PdAu (No. 51) by GGA-PBEsol (remark: without LO-TO splitting) => top optical phonon 193 cm⁻¹